First-principles data

Q: What does HSE06 on r2SCAN geometries give for MgZnO2:Sb (space group Pmc2₁) with Sb substituting 6.25% of Zn, [Sb_Zn] = 1.3×10²¹ cm⁻³ (ordered alloy host, neutral periodic dopants, undoped r2SCAN lattice kept, Wyckoff site symmetry m, no SOC) (remark: not checked against measurements; another form is close in energy, and other methods may prefer it; one dopant per cell can't show mixed charge states)?
A: The number of free electrons per dopant atom is 1.

Task: estimate the LAK on r2SCAN+rVV10 geometries result for 2H-WS2:I (P63/mmc, 6.25% S-site substitution, [I] = 2.3×10²¹ cm⁻³) (layered bulk, neutral dopants in a periodic supercell, undoped r2SCAN+rVV10 lattice parameters, without SOC) (remark: not checked against measurements; one dopant per cell can't show mixed charge states).
Answer: number of free electrons per dopant atom 1

Q: What does r2SCAN meta-GGA give for P-doped SnO2 (P42/mnm, 2.08% of Sn sites substituted, 5.7×10²⁰ cm⁻³) (periodic dopants in charge state q = 0, undoped lattice parameters from r2SCAN, w/o SOC) (remark: not checked against measurements)?
A: The number of free electrons per dopant atom is 1.

Task: estimate the LAK on r2SCAN geometries result for Se-doped AlP (F-43m, 7.6×10²⁰ cm⁻³, 3.12% of P sites substituted) (periodic dopants in charge state q = 0, undoped lattice parameters from r2SCAN, w/o SOC) (remark: not checked against measurements).
Answer: number of free electrons per dopant atom 1

Task: estimate the HSE06 on r2SCAN geometries result for c-SrTiO3:Nb (Pm-3m) with Nb_Ti on 6.25% of Ti sites, 1.0×10²¹ cm⁻³ (periodic dopants in charge state q = 0, undoped lattice parameters from r2SCAN, w/o SOC) (remark: not checked against measurements; forms that distort the whole host were lower).
Answer: number of free electrons per dopant atom 1

Q: What does LAK on r2SCAN geometries give for ZnO:Ti (P6₃mc) with [Ti] = 5.9×10²⁰ cm⁻³ (1.39% of Zn sites) (periodic dopants in charge state q = 0, undoped lattice parameters from r2SCAN, w/o SOC) (remark: not checked against measurements)?
A: The number of free electrons per dopant atom is 2.

Q: What does r2SCAN meta-GGA give for c-SrTiO3:Y (Pm-3m) with Y_Sr on 12.5% of Sr sites, 2.1×10²¹ cm⁻³ (periodic dopants in charge state q = 0, undoped lattice parameters from r2SCAN, w/o SOC) (remark: not checked against measurements; forms that distort the whole host were lower)?
A: The number of free electrons per dopant atom is 1.

Q: What does r2SCAN meta-GGA give for BAs (F-43m) with Sn on 3.12% of the B sites (1.1×10²¹ cm⁻³) (periodic array of neutral dopants, at the undoped r2SCAN lattice, no spin-orbit coupling) (remark: not checked against measurements)?
A: The number of free electrons per dopant atom is 1.

Task: estimate the r2SCAN meta-GGA result for I-doped CdTe (F-43m, 2.3×10²⁰ cm⁻³, 1.56% of Te sites substituted) (neutral dopants in a periodic supercell, lattice constants fixed at the undoped r2SCAN+rVV10 values, without SOC) (remark: not checked against measurements).
Answer: number of free electrons per dopant atom 1

Q: What does TASK on r2SCAN geometries give for ZnO:B (P6₃mc) with [B] = 5.9×10²⁰ cm⁻³ (1.39% of Zn sites) (periodic dopants in charge state q = 0, undoped lattice parameters from r2SCAN, w/o SOC) (remark: not checked against measurements)?
A: The number of free electrons per dopant atom is 1.

Q: What does r2SCAN meta-GGA give for Si-substituted InN (P63mc, In-site dopant fraction 6.25%, dopant concentration 2.0×10²¹ cm⁻³) (periodic dopants in charge state q = 0, undoped lattice parameters from r2SCAN, w/o SOC) (remark: not checked against measurements)?
A: The number of free electrons per dopant atom is 1.

Q: What does HSE06 on r2SCAN geometries give for SnO2 (P42/mnm) doped on the O site at an atomic ratio I/(I+O) of 3.12% (1.7×10²¹ cm⁻³) (periodic array of neutral dopants, undoped r2SCAN lattice, site symmetry m, no SOC) (remark: not checked against measurements; the host is distorted throughout the cell; another form is close in energy, and other methods may prefer it)?
A: The number of free electrons per dopant atom is 1.

Task: estimate the TASK on r2SCAN geometries result for GaAlAs2:Si (P-4m2, [Si] = 6.8×10²⁰ cm⁻³, 6.25% of Al sites) (non-SOC calculation, ordered alloy host at its undoped r2SCAN lattice constants, periodic neutral impurity array) (remark: not checked against measurements).
Answer: number of free electrons per dopant atom 1

Task: estimate the r2SCAN meta-GGA result for Zn2SnO4 (P4122) with W replacing 6.25% of the Zn atoms, i.e. 1.5×10²¹ W atoms per cm³ (neutral impurity under periodic boundary conditions, site surrounded by 6 O, site-symmetry group 2, cell held at the undoped r2SCAN lattice, without spin-orbit coupling) (remark: not checked against measurements; one dopant per cell can't show mixed charge states).
Answer: number of free electrons per dopant atom 1

Task: estimate the HSE06 on r2SCAN geometries result for α-Ga2O3 (R-3c) with Sn/(Sn+Ga) = 6.25% (2.6×10²¹ cm⁻³) (periodic dopants in charge state q = 0, undoped lattice parameters from r2SCAN, w/o SOC) (remark: not checked against measurements).
Answer: number of free electrons per dopant atom 1 and calculated Eg (undoped host) 4.616 eV

Q: What does r2SCAN meta-GGA give for InN:S (P6₃mc) with [S] = 8.9×10²⁰ cm⁻³ (2.78% of N sites) (periodic dopants in charge state q = 0, undoped lattice parameters from r2SCAN, w/o SOC) (remark: not checked against measurements)?
A: The number of free electrons per dopant atom is 1.

Q: What does TASK on r2SCAN geometries give for Ge-substituted InN (P63mc, In-site dopant fraction 6.25%, dopant concentration 2.0×10²¹ cm⁻³) (periodic dopants in charge state q = 0, undoped lattice parameters from r2SCAN, w/o SOC) (remark: not checked against measurements)?
A: The number of free electrons per dopant atom is 1.

Task: estimate the TASK on r2SCAN geometries result for Se-doped GaSb (F-43m, 6.25% of Sb sites substituted, 1.1×10²¹ cm⁻³) (neutral dopants in a periodic supercell, lattice constants fixed at the undoped r2SCAN+rVV10 values, without SOC) (remark: not checked against measurements).
Answer: number of free electrons per dopant atom 1

Q: What does LAK on r2SCAN geometries give for InGaZnO4 (R3m) with Hf on 4% of the Zn sites (4.9×10²⁰ cm⁻³) (crystal with Ga and Zn in separate layers, periodic array of neutral dopants, at the undoped r2SCAN lattice, no spin-orbit coupling) (remark: not checked against measurements)?
A: The number of free electrons per dopant atom is 2.

Task: estimate the r2SCAN meta-GGA result for Si3Ge (P-4m2) with Te on 0.521% of the Si sites (1.9×10²⁰ cm⁻³) (ordered alloy, periodic array of neutral dopants, site beside 2 Si and 2 Ge, at the undoped r2SCAN lattice, site symmetry mm2, no spin-orbit coupling) (remark: not checked against measurements; another form is close in energy, and other methods may prefer it; one dopant per cell can't show mixed charge states).
Answer: number of free electrons per dopant atom 2

Task: estimate the LAK on r2SCAN geometries result for anatase TiO2 (I41/amd) with W/(W+Ti) = 6.25% (1.8×10²¹ cm⁻³) (periodic dopants in charge state q = 0, undoped lattice parameters from r2SCAN, w/o SOC) (remark: not checked against measurements).
Answer: number of free electrons per dopant atom 2

Q: What does TASK on r2SCAN geometries give for titanium-doped In2O3 (Ia-3) containing 4.8×10²⁰ cm⁻³ of substitutional Ti_In (1.56% of that sublattice) (neutral impurity under periodic boundary conditions, site surrounded by 6 O, site-symmetry group 2, cell held at the undoped r2SCAN lattice, without spin-orbit coupling) (remark: not checked against measurements; another form is close in energy, and other methods may prefer it)?
A: The number of free electrons per dopant atom is 1.

Task: estimate the HSE06 on r2SCAN geometries result for hexagonal wurtzite CdSe (P6₃mc) containing 4.9×10²⁰ I per cm³ on Se sites, 2.78% of them (neutral dopants in a periodic supercell, lattice constants fixed at the undoped r2SCAN+rVV10 values, without SOC) (remark: not checked against measurements).
Answer: number of free electrons per dopant atom 1 and calculated Eg (undoped host) 1.556 eV

Task: estimate the r2SCAN meta-GGA result for cerium-doped In2O3 (Ia-3) containing 9.5×10²⁰ cm⁻³ of substitutional Ce_In (3.12% of that sublattice) (neutral impurity under periodic boundary conditions, site surrounded by 6 O, site-symmetry group 2, cell held at the undoped r2SCAN lattice, without spin-orbit coupling) (remark: not checked against measurements; another form is close in energy, and other methods may prefer it; one dopant per cell can't show mixed charge states; dopant states pin the Fermi level, so the carrier count is an estimate).
Answer: number of free electrons per dopant atom 0.45